[r²SCAN+rVV10] Tl2Ag2ThTe4 [C2/m, No. 12]: energy offset between the first and second valence bands = 0.21 eV
[r²SCAN+U+rVV10] Rb3MnCl5 [I4/mcm, No. 140]: calculated energy band gap = 4.93 eV
[r²SCAN] YRh3Ge2 [P6/mmm, No. 191]: ⟨q_Bader⟩(Y) = 1.84 e, ⟨q_Bader⟩(Rh) = -0.71 e, ⟨q_Bader⟩(Ge) = 0.15 e
[HSE06] FrYS4 [P4/nbm, No. 125]: calculated energy band gap = 2.00 eV
[r²SCAN+rVV10] C6H9F6NdO9 [P-1, No. 2]: electron effective mass for density of states calculations = 3.3 m_e, effective density of states for electrons at T = 300 K = 1.5e+20 cm^-3, CB1–CB2 separation = 0.23 eV, effective mass (holes) = 23 m_e, density of states effective mass of holes = 13 m_e, hole effective density of states (Nv) at 300 K = 1.2e+21 cm^-3
[r²SCAN] ZrIrZnAl [F-43m, No. 216]: formation enthalpy = -0.73 eV atom⁻¹
[r²SCAN] La3Ni3Ga [Cmcm, No. 63]: R(450 nm) = 57 %, R(550 nm) = 57 %, R(633 nm) = 59 %, R(650 nm) = 59 %
[r²SCAN shifted to the HSE06 gap] LiSrAmTeO6 [Pc, No. 7]: refractive index nb at 589 nm = 1.93, n (E ∥ c, λ = 589 nm) = 1.94, refractive index along a* (λ = 589 nm) = 1.95